{"compound": "Mo at the Σ11 (113)[1-10] symmetric tilt grain boundary of fcc Rh", "system": "area per solute atom of 0.84 nm²", "method": "r2SCAN", "remark": "not checked against measurements", "ΔE_seg,FS from substitutional bulk Rh, solute in as-cleaved position, negative if bound [eV]": 0.11}
{"compound": "shorted BaTiO3-based FeCAP (P4mm phase, (001) orientation) with Ir(001) electrodes", "system": "17 cation planes thick, ending in TiO2, fcc Ir strained to fit the film, abrupt single-domain model, at the interface that the polarization points away from", "method": "r2SCAN+rVV10", "remark": "not checked against measurements", "height of the first electrode layer above the film's outermost cations [Å]": 2.05, "interface-plane rumpling on the electrode side [Å]": 0.00, "Bader charge per unit area of the electrode half nearer the interface [e/nm²]": 0.81, "⟨q_Bader⟩ of the film's outermost O atoms [e]": -1.14, "max. height of film O above the film's terminating cation layer [Å]": 0.01}
{"compound": "OH-terminated α-cristobalite SiO2(101) bearing 4.9 single Si–OH groups per square nanometer", "system": "Hf atom (in Cl3H2HfO3Si; bonded to O and 3 Cl, and to O of the surface) of the adsorbed product of the step Si-O-H* + HfCl4 → Si-O-HfCl3* + HCl (earlier: SiCl4 binds at O-H and loses Cl as HCl, then H2O replaces the grafted group's Cl with OH, releasing HCl (three times)), coverage = 0.61/nm2", "method": "r2SCAN+rVV10", "remark": "the product may have lower forms", "Hf–O bond length [Å]": 1.90, "distance from Hf to its nearest bonded Cl neighbour [Å]": 2.33, "maximum bond distance r_max(Hf–Cl) [Å]": 2.40, "d(Hf–O_surf) [Å]": 2.31, "height along the surface normal, measured from the adsorbate-free slab's topmost heavy atom [Å]": 2.2}
{"compound": "diamond cubic silicon", "space_group": "Fd-3m", "system": "interstitial Mo, charge +1, spin 1/2, about C3v symmetry, nucleus: Si with 4 Si at 2.34 to 2.39 Å and 1 Mo at 2.49 Å, 2.49 Å from the atom with the most spin", "method": "DD-PBE0 on HSE06 geometries", "remark": "sensitive to the k-mesh", "net spin within the atom's Voronoi cell [electrons]": 0.014}
{"compound": "amorphous InGaZnO4 with 6.9 OH per nm²", "system": "Zn atom (bonded to 2 Cl, and to 2 O of the surface) of intact adsorbed ZnCl2, coverage 0.86 per nm²", "method": "r2SCAN on r2SCAN+rVV10 geometries", "remark": "one small patch, and a learned potential made the glass; the surface is metastable, as it has a lower form; a bond of the surface opens", "ground-state QTAIM charge of Zn [e]": 1.21, "net Bader charge of the core-ionized zinc atom, core-hole charge included [e]": 1.78, "Bader electrons gained by the adsorbate upon core-hole creation (overestimates the charge transfer)": 0.26}
{"compound": "adsorbate-free Ru (0001) facet", "system": "surface Ru atom (bonded to H and 9 Ru, and to C of the adsorbate; level with the adsorbate-free surface's top heavy atom) beside intact adsorbed butanal, coverage = 0.99/nm2", "method": "r2SCAN+rVV10", "Ru–H bond length [Å]": 1.82, "shortest Ru-Ru bond distance [Å]": 2.60, "length of the longest ruthenium–ruthenium bond [Å]": 2.74, "d(Ru–C_ads) [Å]": 2.26}
{"compound": "the aqueous cleavage of the Si-C bond of Si(CH2SiH3)2F-CH2SiH3 (a cluster model of SiC or SiCO) by HF", "system": "3 further explicit waters, etchant at 1 mol/L, associative path", "method": "ωB97M-V/SMD//B3LYP-D4", "remark": "this method missed its lab check; in ωB97M-V/SMD it lies below a neighboring minimum, so is no barrier from that side", "free energy of TS1 with respect to the isolated reactants at 25 °C (Si–F formation with 2 H transfers) [kJ/mol]": 58.7}
{"compound": "monoclinic hafnium dioxide", "system": "interstitial B, charge 0, spin 1/2, about C1 symmetry, nucleus: O with 1 B at 1.50 Å and 3 Hf at 2.11 to 2.35 Å, 1.5 Å from the atom with the most spin", "method": "DD-PBE0 on HSE06 geometries", "remark": "this charge is never the stable one", "isotropic part of the ¹⁷O hyperfine tensor [MHz]": -25.3, "anisotropic part b of the ¹⁷O hyperfine interaction (A∥ = a_iso + 2b) [MHz]": -10.2, "net spin within the atom's Voronoi cell [electrons]": 0.073}
{"compound": "the aqueous cleavage of the Si-Si bond of Si(SiH3)F2-SiH3 (a cluster model of silicon) by OH⁻", "system": "3 further explicit waters, etchant at 1 mol/L, associative path", "method": "ωB97M-V/SMD//B3LYP-D4", "remark": "this method missed its lab check", "in vacuo electronic energy contribution to the free energy of activation at 25 °C [kJ/mol]": 43.7, "continuum solvation correction ΔΔG_solv to the free-energy barrier at 25 °C [kJ/mol]": 2.5, "ZPE correction to the activation free energy at 25 °C [kJ/mol]": -4.0, "thermal enthalpy term ΔH‡_therm of the Gibbs energy of activation at 25 °C [kJ/mol]": -1.8, "ΔG‡ − ΔH‡ at 25 °C (entropic term, −TΔS‡) [kJ/mol]": 3.0}
{"compound": "corundum (aluminium oxide)", "system": "Al vacancy, charge 0, spin 3/2, about C3 symmetry, nucleus: Al with 6 O at 1.84 to 1.99 Å, 1.87 Å from the atom with the most spin, mean of 3 alike", "method": "HSE06", "remark": "the ground state is unsure", "²⁷Al nuclear quadrupole coupling constant (NQCC) [MHz]": -2.18, "nuclear quadrupole coupling asymmetry η": 0.39, "net spin within the atom's Voronoi cell [electrons]": -0.004, "s-orbital spin population in the atom's PAW sphere [electrons]": -0.002, "PAW-sphere p spin population of the atom [electrons]": -0.004}
{"compound": "Cu(110) + 8.4 Cl/nm² (adsorbed on the bare surface)", "system": "reaction HCl(g) → Cl(surface) + 1/2 H2(g), simulation cell with a 0.72 nm² cross-section parallel to the surface", "method": "r2SCAN+rVV10", "remark": "this method missed its lab check", "average reaction energy from zero to this coverage [eV]": -1.37}
{"compound": "gaseous WCl4(NCMe)", "system": "name: (acetonitrile)tetrachlorotungsten", "method": "ωB97M-V//ωB97X-D3(BJ)", "remark": "not checked against measurements", "adiabatic ionisation energy [eV]": 7.49}